compound; case; functional; theoretical E_gap [eV]
Hf₃Nb₂C₃N₂; (110) thin film, thickness ≈ 9 Å, indices referred to the ordered cell, B substituted for the outermost C; PBEsol; 0.0